crystal; symmetry; system; theory; remark; result
MgAl2O4; Cmcm; C substituting for O (next to 3 Al), 2.5% C; BLYP; -; "total magnetization of the cell 2 Bohr magnetons; largest single-site spin moment (m_max) 1.107 Bohr magnetons"
211 MAX phase Nb2AlC; -; Ru_Al, 1/8 substitution; HSE12s; -; DOS within ~0.4 eV of EF 0.369 states/eV per atom
ZnSnBiSb; Cc; -; PBEsol; -; E_form 0.04 eV/atom
HfTi5AlC3; R3m; Zr_Hf, 1/4 substitution; TASK; -; DOS within ~0.4 eV of EF 0.417 states/eV per atom
Cs2NaMnH6; P-3m1; (11-20) surface, 9.3 Å film; r2SCAN+rVV10; -; VBM depth below vacuum 1.83 eV
(1 0 0)-oriented Pd7Ni5 surface; C2/m; 5.4 Å thick film; PBEsol; -; magnetic moment 0.51 μB per atom
TaNb15; Cmmm; neutral O_i, supercell of 32 atoms, under niobium-rich conditions; r2SCAN; -; formation energy -4.29 eV
(10-11)-oriented SrMg2P2O8 surface; P-3; 3.9 Å thick film; PBEsol; -; surface energy γ 0.54 J m-2
TiPdNiSn; F-43m; -; PBEsol; -; lowest optical-branch frequency at the BZ center (negative for an imaginary mode) 88.01 cm-1
(0 0 1)-oriented Ba4PtP surface; C2/c; 12.7 Å thick film; HSE06; doubtful: it includes the strain energy of another functional's geometry; surface energy γ 0.27 J m-2
Mg8Ag2In; Imm2; (010) surface, 7.1 Å film; v2-sregTM; -; DOS within ~0.2 eV of EF 0.344 states/eV per atom
Rh2Pd3; -; (0001) slab, t_film ≈ 11 Å, surface ∥ parent {111}_cubic, outermost Rh → Ru; HSE06; -; computed band-gap energy 0.00 eV
B2 CoAl; -; -; r2SCAN; -; DOS within ~0.4 eV of EF 0.463 states/eV per atom
(0 0 1)-oriented MnB surface; Cmcm; 4.4 Å thick film; HSE06; doubtful: it includes the strain energy of another functional's geometry; surface energy γ 2.59 J m-2
(11-20)-oriented CsBiSTe surface; R3m; 8.7 Å thick film; r2SCAN+D4; -; VBM depth below vacuum 4.20 eV
(0001)-oriented C40 NbGe2 surface; -; 13.5 Å thick film; r2SCAN; -; "avg. NN distance rNN 2.623 angstrom; distance between the top and bottom atomic planes of the slab 11.61 angstrom; shortest interatomic distance 2.572 angstrom"
Pt5PdGe2Si; Amm2; (010) surface, 11.4 Å film; PBEsol; -; DOS within ~0.2 eV of EF 0.343 states/eV per atom
Ca20PbSb11; Amm2; -; r2SCAN+rVV10; -; DOS within ~0.4 eV of EF 0.253 states/eV per atom
PtPd5; C2/m; -; PBEsol; -; DOS within ~0.2 eV of EF 2.084 states/eV per atom
Sc2Pd; Fd-3m; Co_Pd, 1/8 substitution; HSE06; doubtful: it includes the strain energy of another functional's geometry; substitution energy 2.28 eV
Cd3Zn3Se5Te; P3m1; Au_Zn (site 2 of 3), 1/12 substitution; r2SCAN; doubtful: the moment doesn't fit the electron count, so bands are partly filled on this k-mesh; "total magnetization of the cell 0.540 Bohr magnetons; largest single-site spin moment (m_max) 0.093 Bohr magnetons"
HgAt2; P4_2/nmc; In_Hg, 1/8 substitution; r2SCAN+D3(BJ); -; "unit-cell parameter a 4.601 angstrom; unit-cell edge length c 12.53 angstrom; ⟨dNN⟩ (dopant site, 4-fold coordination) 2.930 angstrom; relative change in volume per atom 1.030 %"
AuI; C2/m; -; sX-LDA; -; computed minimum vertical band gap 2.518 eV
(1 1 0)-oriented TiPtCuAl surface; F-43m; 6.5 Å thick film; mTASK; -; workfunction 4.01 eV